ZrGe3O8 (C222), on the lattice of ZrTi3O8 by HSE06 => calculated band-gap energy 3.55 eV